With r²SCAN, we obtain for a Ge substitutional on As in ordered Ta₀.₅Nb₀.₅As₀.₅P₀.₅ in #44 (1 of 9 replaced) a cell parameter a of 3.367 angstrom, a b of 3.418 angstrom, a cell parameter along the c axis of 11.57 angstrom, an average nearest-neighbor distance at the 6-coordinate dopant site of 2.615 angstrom and a ΔV_atom/V_atom of 0.074 %.
Calculations on a Ti substitutional on Mo in MoCrCN in #156 (1 of 9 replaced) with PBE (remark: doubtful) yield a cell parameter a of 2.810 angstrom, a cell parameter along the c axis of 5.433 angstrom, an average nearest-neighbor distance at the 6-coordinate dopant site of 2.163 angstrom and a ΔV_atom/V_atom of -0.223 %.
Calculations on I substituting for Se in zinc-blende MgSe in F-43m (12.5% I) with r²SCAN yield a cell parameter a of 6.026 angstrom, an average nearest-neighbor distance at the 4-coordinate dopant site of 3.097 angstrom and a ΔV_atom/V_atom of 4.484 %.
With PBEsol, we obtain for InGa in Pm-3m a cell parameter a of 3.529 angstrom.
With r²SCAN, we obtain for Zn₃STe₂ in #156 a cell parameter a of 4.163 angstrom, a cell parameter along the c axis of 10.18 angstrom, a crystal density of 5.254 g/cm³, an average nearest-neighbour interatomic distance of 2.487 angstrom and a Zn–neighbour distance averaged over the 4 closest atoms of 2.552 angstrom.
Calculations on Be₂Ta intermetallic in #227 with r²SCAN yield a cell parameter a of 6.510 angstrom. When it is measured, a = 6.507 Å (C15).
Calculations on a P substitutional on Se in 1T-platinum diselenide ((0001)-oriented, in-plane biaxial strain of -1.5%, 1 of 18 sites doped) with PBE+D3(BJ) yield a cell parameter a of 3.715 angstrom, a cell parameter along the c axis of 4.870 angstrom, an average nearest-neighbor distance at the 3-coordinate dopant site of 2.403 angstrom and a ΔV_atom/V_atom of -1.283 %.
Calculations on FeCo₂Ni intermetallic in #123 with PBEsol yield a cell parameter a of 2.444 angstrom, a cell parameter along the c axis of 7.087 angstrom, a crystal density of 9.117 g/cm³, an average nearest-neighbour interatomic distance of 2.444 angstrom and a closest atom–atom distance of 2.444 angstrom.
With PBEsol, we obtain for a Ba substitutional on La in lanthana in #12 (16.7% Ba-doped, under -4.5% (11-20) epitaxial strain) a cell parameter a of 6.459 angstrom, a b of 4.277 angstrom, a cell parameter along the c axis of 5.764 angstrom, an average nearest-neighbor distance at the 7-coordinate dopant site of 2.678 angstrom and a ΔV_atom/V_atom of 4.304 %.
Calculations on a Ga substitutional on Al in α-aluminium fluoride in #167 (1 of 8 replaced) with r²SCAN yield a cell parameter a of 4.880 angstrom, a cell parameter along the c axis of 12.56 angstrom, an average nearest-neighbor distance at the 6-coordinate dopant site of 1.880 angstrom and a ΔV_atom/V_atom of 0.975 %.
Calculations on a Zn substitutional on Ga in ordered In₀.₅Ga₀.₅Bi in #115 (dopant: Zn, 25%) with PBEsol yield a cell parameter a of 4.753 angstrom, a cell parameter along the c axis of 4.818 angstrom, an average nearest-neighbor distance at the 12-coordinate dopant site of 3.375 angstrom and a ΔV_atom/V_atom of -0.756 %.
With LDA, we obtain for Fe substituting for Ti in rutile TiO2 in P42/mnm (1 in 8) a cell parameter a of 4.525 angstrom, a cell parameter along the c axis of 2.896 angstrom, an average nearest-neighbor distance at the 6-coordinate dopant site of 1.869 angstrom and a ΔV_atom/V_atom of -1.720 %.